Calculated properties

V8Sn [I4/mmm], (101) surface, 5.8 Å film
functional: DFT-HSE06
calculated bandgap: 0.00 eV

CsVMo2O8 [P-3m1], (10-10) surface, 14.7 Å film
functional: DFT-r2SCAN
electron affinity (EA): 3.80 eV

GaInAg2SeTe3 [P1]
functional: DFT-r2SCAN
formation enthalpy: -0.40 eV per atom

Zr2AgAl [P4/mmm], Zn substituting for Al, 1 in 8
functional: DFT-r2SCAN
lattice parameter along the a axis: 3.060 Å
lattice constant c: 8.252 Å
average of the 12 shortest interatomic distances from the doping site: 2.984 Å
relative change in volume per atom: -0.197 %